Calculated properties

Formula & Space group & Case & Method & Result \\
\hline
AlS & P2/m, monoclinic & temperature: 300 & Boltzmann equation in r2SCAN & average lattice thermal conductivity at 300 K from the Boltzmann transport equation with r2SCAN 10.73 W/mK; minimum over directions of the r2SCAN lattice thermal conductivity (LTC) at 300 K 2.55 W/mK; lattice thermal conductivity anisotropy κ$_{max}$/κ$_{min}$ at 300 K (r2SCAN) 8.2; r2SCAN average phonon linewidth-to-frequency ratio at 300 K 0.8 %; ratio of coherence conductivity κ$_{c}$ to total lattice thermal conductivity κ$_{L}$ at 300 K (BTE with the r2SCAN functional) 2.31 % \\
tetragonal CsAgHg₂As₂Se₆ & I4̄2m, No. 121 & temperature: 300 & Boltzmann equation in PET-MAD, on a structure that the potential relaxed and DFT didn't & avg. phonon linewidth/frequency (300 K, BTE, ML potential) 10.50 % \\